{"compound": "triclinic Pb(SCN)Cl", "space_group": "#2", "system": "gap: HSE06, wavelength: 589, thickness: 500", "method": "PBE with spin-orbit coupling, by independent particles and with the shift to HSE06's gap, at long wavelengths", "n(0) (IPA, with SOC)": 2.28, "static birefringence Δn (IPA, with SOC)": 0.622}
{"compound": "tetragonal ZnInGaTe4", "space_group": "#82", "method": "DFT-HSE06", "calculated minimum direct band gap [eV]": 1.44}
{"compound": "hexagonal Sr2PtSiC6", "space_group": "#187", "system": "wavelength: 633, thickness: 10", "method": "DFT-PBEsol", "minimum plasma energy over polarizations [eV]": 0.92, "ratio of the two largest principal plasma energies (smaller/larger)": 1, "reflectivity R(λ = 633 nm) [%]": 64, "LSPR quality factor −ε′/ε″ (λ = 633 nm)": 1.08, "CIELAB L*": 79, "CIE a*": -4}
{"compound": "triclinic CsZrBrCl6", "space_group": "#2", "method": "r2SCAN+rVV10", "density ρ [g/cc]": 3.02, "energy relative to competing phases [meV per atom]": 66, "atomisation energy per atom [eV atom⁻¹]": 3.55}
{"compound": "orthorhombic SnClF (stannous chlorofluoride)", "space_group": "#62", "method": "Slack's formula on r2SCAN+rVV10's elastic constants", "Slack-model lattice thermal conductivity κL at room temperature [W/m-K]": 0.9}
{"compound": "monoclinic FeCr2Se4", "space_group": "#12", "method": "DFT-r2SCAN", "calculated bandgap [eV]": 0.45}
{"compound": "monoclinic VO2(OH) (metavanadic acid)", "space_group": "#9", "method": "r2SCAN+rVV10", "average volume per atom [Å³ per atom]": 9.5}
{"compound": "LuYAg2S4", "space_group": "Imm2", "method": "r2SCAN+rVV10", "formation energy per atom [eV atom⁻¹]": -1.52}
{"compound": "TlScTe3", "space_group": "P21/c", "method": "DFT-r2SCAN", "magnetization M [μB per atom]": 0.00}
{"compound": "monoclinic LaBiNb2O8", "space_group": "#5", "method": "DFT-PBEsol", "average volume per atom [Å³ per atom]": 13.3}
{"compound": "monoclinic BeTiO3 (beryllium titanate)", "space_group": "#12", "method": "DFT-r2SCAN", "average volume per atom [Å³ per atom]": 9.1}
{"compound": "LuPO4", "space_group": "Cmcm", "method": "r2SCAN, of the electrons alone, at long wavelengths", "optical index n": 1.713, "refractive index anisotropy (Δn)": 0.036, "observed": "LuPO4 (I41/amd): refractive index 1.855 (at 589 nm, along c)"}
{"compound": "tetragonal SrPd2Tl2", "space_group": "#139", "method": "DFT-PBEsol", "calculated bandgap [eV]": 0.00}
{"compound": "Ba2La2N3Br", "space_group": "R-3m", "method": "r2SCAN+rVV10", "average volume per atom [Å³ per atom]": 22.8}
{"compound": "monoclinic KGaSnO4", "space_group": "#12", "system": "temperature: 300", "method": "Boltzmann equation in PBEsol", "mean κL at room temperature (BTE, PBEsol) [W/m-K]": 4.82, "PBEsol Boltzmann-transport lattice thermal conductivity κl along the lowest-κ direction at room temperature [W/m-K]": 1.84, "ratio of highest to lowest directional lattice thermal conductivity at room temperature from the Boltzmann transport equation with PBEsol": 3.45, "mean relative phonon linewidth at room temperature (BTE, PBEsol) [%]": 2.6, "interband tunnelling share of κ_lat at room temperature (Boltzmann equation, PBEsol functional) [%]": 8}
{"compound": "rhombohedral Ac2PBr", "space_group": "#166", "method": "DFT-PBEsol", "logarithmic average phonon frequency ω_log [meV]": 8.9, "λ⟨ω²⟩ [meV²]": 40}